DFT results

With HSE06+D3, we obtain for BrGaI2 (C2/m, #12) (under an applied pressure of 1.5 GPa) a distance from iodine to the furthest atom in its first coordination sphere of 2.474 Å and a relative volume change of -16.84 %.